First-principles data

substrate-free HfO2 film 6 cation layers thick, cut parallel to the (001) plane of the tetragonal P42/nmc crystal, uncapped and unpassivated, modeled in a 2×1 cell, hkl referred to a 3.6 × 3.6 × 5.2 Å unit cell by one-shot HSE06 on r²SCAN+rVV10 orbitals and geometries (remark: not checked against measurements; it may have no barrier to the lower form; only metastable; the k-mesh can miss a band edge) -> ionisation energy I (mean of top and bottom faces) 8.46 eV, electron affinity χ (two-surface average) 2.89 eV, calculated E_gap (counting any surface states) 5.57 eV
substrate-free ZrO2 film 8 cation layers thick, cut parallel to the (112) plane of the tetragonal P42/nmc crystal, indexed using lattice parameters 3.6, 3.6 and 5.2 Å, applied biaxial strain of +3%, nothing adsorbed by one-shot HSE06 on r²SCAN+rVV10 orbitals and geometries (remark: this method missed its lab check; it may have no barrier to the lower form; only metastable; the k-mesh can miss a band edge) -> IP (bulk VBM, average of both sides) 6.80 eV